compound & symmetry & system & functional & remark & result & measured \\
\hline
SrSnMoO6 & P312 & - & HSE06@PBE & - & calculated VBM–CBM gap 3.8 eV & - \\
TiNiSi2 & Pmmn & (001) surface, 4.8 Å film & PBEsol & - & mean nearest-neighbor separation 2.357 Å; height difference between the highest and lowest nuclei in the film 2.676 Å; shortest interatomic distance 2.310 Å & - \\
ordered InP$_{0.8}$As$_{0.2}$ & I$\bar{4}$m2 & (100) facet, 6.4 Å film & r²SCAN & - & VBM depth below vacuum 5.3 eV & - \\
strontium calcium nickel arsenide (SrCaNi$_4$As$_4$) & C2/m & (010) facet, 6.1 Å film & WC & - & calculated VBM–CBM gap 0.0 eV & - \\
ordered Ga$_{0.2}$Al$_{0.8}$P & Imm2 & (100) facet, 7.7 Å film & LDA & - & E$_{vac}$ − E$_{CBM}$ 4.5 eV & - \\
Bi$_2$Sb$_2$Se$_3$Te$_3$ & - & neutral Te vacancy defect (next to 3 Sb) in a sheet, 20-atom cell, from the pure elements & r²SCAN & doubtful: it includes the strain energy of another functional's geometry & defect formation energy 1.3 eV & - \\
WC-type MoP & - & S substitutional on P, 25% S & MS2 & - & density of electronic states g(E) within roughly 0.4 eV on either side of the Fermi level 0.384 states/eV per atom & - \\
palladium nickel silicide (PdNiSi$_2$) & Pmc2$_1$ & (010) facet, 17.5 Å film & SevenNet-l3i5 (machine-learned potential) & - & surface energy σ 1.8 J m-2 & - \\
MnP-type RhGe & - & (100) facet, 8.5 Å film & PBEsol & - & surface energy σ 2.3 J m-2 & - \\
Ru & - & (10$\bar{1}$0)-cut slab, about 12 Å thick, with Ni for the outermost Ru & r²SCAN & - & calculated VBM–CBM gap 0.0 eV & - \\
tantalum tungsten carbide (TaWC$_2$) & P$\bar{6}$m2 & neutral W vacancy defect, 32-atom cell & PBE & doubtful & density of electronic states g(E) within roughly 0.4 eV on either side of the Fermi level 0.356 states/eV per atom & - \\
Al$_2$AsN & P$\bar{4}$m2 & - & PBEsol & - & calculated VBM–CBM gap 0.0 eV & - \\
Ni$_6$AuCu$_2$Sn$_3$ intermetallic & P$\bar{3}$m1 & (10$\bar{1}$0) facet, 3.6 Å film & PBE & doubtful: it includes the strain energy of another functional's geometry & surface energy σ 1.3 J m-2 & - \\
RuCo$_2$ intermetallic & P$\bar{3}$m1 & (0001) facet, 12.2 Å film & LDA & not the ground state & work function φ 5.3 eV & - \\
rucklidgeite (PbBi$_2$Te$_4$) & - & neutral Cu in an interstitial position, 28-atom cell, from the pure elements & vdW-DF-C09 & doubtful: it includes the strain energy of another functional's geometry & defect formation energy 1.3 eV & - \\
magnesium aluminum nitride (Mg$_3$Al$_2$N$_4$) & C2/c & neutral Al interstitial, 36-atom cell & PBE & - & largest displacement of a host atom 0.427 Å & - \\
ordered In$_{0.5}$Sc$_{0.5}$N & P3m1 & (11$\bar{2}$0) facet, 7.1 Å film & PBEsol & - & E$_{vac}$ − E$_{CBM}$ 3.3 eV & - \\
scandium indium aluminum nitride (Sc$_2$InAlN$_4$) & C2/m & (010) facet, 4.8 Å film & PBE & - & VBM depth below vacuum 3.8 eV & - \\
tetragonal rutile SnO$_2$ & - & (100) facet, 11.9 Å film & LDA & - & E$_{vac}$ − E$_{CBM}$ 6.9 eV & SnO2 (P42/mnm): electron affinity 4.8 eV \\
indium gallium aluminum antimonide (InGaAlSb$_3$) & P3m1 & Cd substitutional on In, under +1% of biaxial strain in the (0001) plane (on the ordered crystal's own axes), 1 in 4 & PBE & - & ΔE$_{sub}$ 0.4 eV & - \\
purple plague (AuAl$_2$) & Fm$\bar{3}$m & (111) facet, 3.5 Å film & r²SCAN & - & surface energy σ 0.9 J m-2 & - \\
ordered WS$_{0.5}$Se$_{1.5}$ & Pmn2$_1$ & free-standing 2D crystal, 2 layers & PET-OMAD-S+D3(BJ) (machine-learned potential) & - & cleavage energy E$_{cl}$ 0.9 J m-2 & - \\
Pt$_3$SSe$_5$ & P31m & free-standing 2D crystal, 2 layers & PET-OMat-S+D3(BJ) (machine-learned potential) & - & cleavage energy E$_{cl}$ 0.7 J m-2 & - \\
Ga$_2$AlAsSb$_2$ & Imm2 & - & PET-OMat-S+D3(BJ) (machine-learned potential) & - & formation energy -0.1 eV/atom & - \\